Density: calculated and measured

Pb7Cl2F12 (P-6). Experiment gives 8.19 g/cm³ (single crystal, measured density). Calculations give 8.03 g/cm³ with r²SCAN.

YSF (P4/nmm). In the lab it is 4.79 g/cm³ (tetragonal PbFCl type, X-ray density). Calculations give 4.011 g/cm³ with HSE.

TlSCN (Pbcm). In the lab it is 4.954 g/cm³ (orthorhombic, 303 K) and 4.9 g/cm³ (orthorhombic, 293 K). Calculations give 5.24 g/cm³ with r2SCAN+rVV10 and 5.02 g/cm³ with r²SCAN.

Ho(OH)3 (P63/m). In the lab it is 6.02 g/cm³. Calculations give 6.08 g/cm³ with r²SCAN and 6.121 g/cm³ with GGA-PBEsol.

α-Ta3P. Measurements give 14.746 g/cm³ (X-ray). Calculations give 14.68 g/cm³ with r²SCAN.

NbIr (P4/mmm). In the lab it is 15.2 g/cm³ (L1_0). Calculations give 14.94 g/cm³ with r²SCAN, 15.07 g/cm³ with r2SCAN+rVV10, 14.76 g/cm³ with GGA-PBE and 15.22 g/cm³ with GGA-PBEsol.

cubic NiP2. In the lab it is 4.7 g/cm³ (pyrite) and 4.86 g/cm³ (pyrite, 298 K). Calculations give 5.2 g/cm³ with LDA, 4.91 g/cm³ with GGA-PBE, 5.1 g/cm³ with GGA-PBEsol, 5.07 g/cm³ with HSE, 4.98 g/cm³ with r²SCAN and 5.01 g/cm³ with r2SCAN+rVV10.

tetragonal CaWO4. Measurements give 6.12 g/cm³ (293 K), 6.1 g/cm³ (scheelite, single crystal), 6 g/cm³ (scheelite, approximate) and 6.062 g/cm³ (scheelite). Calculations give 6.19 g/cm³ with SCAN, 6.13 g/cm³ with r²SCAN, 6.205 g/cm³ with GGA-PBEsol, 6.21 g/cm³ with r2SCAN0, 6.542 g/cm³ with LDA, 6.11 g/cm³ with rev-vdW-DF2, 6.05 g/cm³ with HSE and 5.875 g/cm³ with GGA-PBE.

Al2(PO4)(OH)3 (C2/m). Measurements give 2.696 g/cm³ (augelite, measured specific gravity), 2.7 g/cm³ (augelite), 2.702 g/cm³ (augelite, calculated from X-ray cell) and 2.705 g/cm³ (augelite, X-ray cell). Calculations give 2.68 g/cm³ with r²SCAN.

BaCdBi2 (I4/mmm). In the lab it is 8.27 g/cm³ (SrZnBi2 type, single crystal, X-ray density, X-ray diffraction). Calculations give 8.07 g/cm³ with r²SCAN and 8.29 g/cm³ with r2SCAN+rVV10.

CaCTeO5 (Pbca). Experiment gives 4.171 g/cm³ (mroseite, X-ray density). Calculations give 4.2 g/cm³ with r²SCAN and 4.3 g/cm³ with r2SCAN+rVV10.

sphalerite ZnSe. Experiment gives 5.264 g/cm³ (sphalerite), 5.27 g/cm³ (300 K) and 5.263 g/cm³ (stilleite, cubic, 298 K, X-ray cell volume). Calculations give 5.564 g/cm³ with LDA, 5.34 g/cm³ with r2SCAN+rVV10, 5.4 g/cm³ with HSE06+D3, 5.36 g/cm³ with r2SCAN+D3(BJ), 5.27 g/cm³ with r²SCAN, 5.17 g/cm³ with HSE, 5.356 g/cm³ with GGA-PBEsol and 5.088 g/cm³ with GGA-PBE.